DFT results

amorphous In-Zn oxide (In:Zn = 2:1), O atom (bonded to 2 In and 2 Zn at 2.00 to 2.16 Å), defect-free, quenched sample 8 by r2SCAN (remark: such values missed their lab check; a learned potential made the glass) => ¹⁷O quadrupolar coupling constant C_Q -3.50 MHz, η (EFG) 0.54
trigonal Ta2C (No. 164), F(i) migration, highest TS for 3D diffusion, F coordination: 4 Ta + 1 C, off-lattice host C by r2SCAN (remark: rough, from a coarse k-mesh) => Ω_rel 13.1 Å³
one Mo adatom at the triangular-microfaceted B step of the Zr(0001) surface by RPBE (remark: the adatom is metastable, as it's lower once it enters or rearranges the surface; the program warned about an electronic state; the slab's magnetism may be an artefact) => adsorption energy difference between the foot of the step and the terrace (step minus terrace, negative if the step is favored) -1.211 eV
hexagonal SiC (No. 186), F_C at the C core of the vacancy-type Frank partial dislocation, 4H, 1/4[0001] Burgers vector, ⟨11-20⟩ line, (0001) fault, lowest core configuration found, one defect per 12.3 Å of dislocation line by r2SCAN (remark: this method missed its lab check in Si) => binding energy to the dislocation in charge state +1 (positive = attractive) 4.24 eV, binding energy to the dislocation in charge state 0 (positive = attractive) 5.42 eV
Nb-doped rutile GeO2 (P42/mnm) with 2.08% of the Ge sites substituted (7.5×10²⁰ cm⁻³), periodic charge-neutral doping, pristine r2SCAN lattice constants, SOC not included by LAK on r2SCAN geometries (remark: not checked against measurements) => average energy of the lowest majority-spin Nb d-like level in the conduction band referenced to the VBM 4.02 eV, bottom of the lowest majority-spin Nb d level in the conduction band, above the valence band edge 4.01 eV, top of the lowest spin-majority Nb d-derived band in the CB, measured from the VBM 4.03 eV, filling fraction of the lowest majority-spin Nb d level resonant with the conduction band 0.0 %, niobium share of the lowest majority-spin Nb d band in the conduction band 71 %
cubic AuAl2 (No. 225), vanadium diffusing by the vacancy mechanism, at an Al lattice site with a paired Al vacancy, rich limits bounded by the pure elements or by spontaneously forming vacancies, no competing compounds included by RPBE on r2SCAN geometries (remark: the same calculation in r2SCAN missed its lab check; diffusion in real samples may be far faster) => activation energy of diffusion with equilibrium vacancies, Au-rich 1.59 eV, activation energy of diffusion with equilibrium vacancies, Al-rich 2.22 eV
initially bare rutile GeO2(110) surface at HBr coverage of 2.8 nm⁻², reaction HBr(g) → HBr(surface, split or whole), surface unit cell of 1.07 nm² by RPBE//r2SCAN+rVV10 (remark: not checked against measurements; sensitive to the slab's thickness) => integral reaction energy at this coverage, averaged from zero coverage -0.94 eV, mean energy change of the reaction on going from 1.9 nm⁻² to this coverage -0.89 eV
O interstitial near the SiO2–Si(111) interface, interface 1, 0.6 Å deep in Si, 2 bonded Si neighbours when charged 0, 2 when charged -2 by TASK (remark: one site in one model; its rebonding leaves an atom further out short of a bond; its depth differs with its charge; the same calculation in HSE06 missed its lab check) => effective electron correlation energy, U_eff, of the defect in charge state -1 -2.63 eV